First-principles data

the LaZn (100)/NdScO$_3$ (101) interface was studied in r2SCAN+rVV10 (remark: this method failed a lab check: work of separation), where its W$_{sep}$ equals 1.90 J/m^2.
Within r2SCAN+rVV10, the In$_6$S$_7$ (001)/InSbS$_3$ (001) interface is found to have a W$_{sep}$ of 0.486 J/m^2, a smallest cross-interface atomic separation of 2.93 Å and an interface dipole Δ of 0.756 eV.
the ZnGa$_2$Se$_4$ (100)/InGa$_3$N$_4$ (010) [wurtzite (11-20)] interface was studied in r2SCAN+rVV10, where its W$_{sep}$ equals 0.660 J/m^2, its smallest cross-interface atomic separation equals 1.95 Å and its interface dipole Δ equals 0.834 eV.
the YScO$_3$ (001)/Ge (110) interface was studied in r2SCAN+rVV10, where its W$_{sep}$ equals 1.55 J/m^2, its smallest cross-interface atomic separation equals 1.93 Å and its interface dipole Δ equals -1.37 eV.
Within r2SCAN+rVV10, the Bi$_3$Se$_4$ (0001)/Ir$_2$P (111) interface is found to have a W$_{sep}$ of 1.61 J/m^2, a smallest cross-interface atomic separation of 2.44 Å and a contact potential difference (CPD) of 0.0252 eV.
P42/mnm GeO2(100) on P212121 Ag2SiO3(001) was studied in r2SCAN+rVV10, where its W$_{sep}$ equals 0.985 J/m^2, its smallest cross-interface atomic separation equals 1.85 Å and its interface dipole Δ equals 2.48 eV.
the Mo$_3$Ge (100)/PbS (100) interface was studied in r2SCAN+rVV10 (remark: this method failed a lab check: work of separation), where its W$_{sep}$ equals 1.96 J/m^2.
the AlInN$_2$ (010) [wurtzite (10-10)]/MgI$_2$ (0001) interface was studied in r2SCAN+rVV10, where its W$_{sep}$ equals 0.330 J/m^2, its smallest cross-interface atomic separation equals 3.35 Å and its interface dipole Δ equals 0.656 eV.
Within r2SCAN+rVV10, the RbTbSe$_2$ (10$\bar{1}$1)/ZnO (10$\bar{1}$0) interface is found to have a W$_{sep}$ of 0.626 J/m^2, a smallest cross-interface atomic separation of 2.35 Å and an interface dipole Δ of -1.60 eV.
the Ca$_2$SiO$_4$ (010)/RbTbSe$_2$ (10$\bar{1}$4) interface, lattice match 2 was studied in r2SCAN+rVV10, where its W$_{sep}$ equals 0.916 J/m^2, its smallest cross-interface atomic separation equals 2.17 Å and its interface dipole Δ equals -0.893 eV.
R-3m KLaS2(10-14) on Pnnm In4Te3(010) was studied in r2SCAN+rVV10, where its W$_{sep}$ equals 0.267 J/m^2, its smallest cross-interface atomic separation equals 2.80 Å and its interface dipole Δ equals -1.16 eV.
Within r2SCAN+rVV10, the Ni$_3$P (100)/TiC (100) interface, lattice match 2 is found to have a W$_{sep}$ of 3.31 J/m^2, a smallest cross-interface atomic separation of 1.88 Å and a contact potential difference (CPD) of 0.113 eV.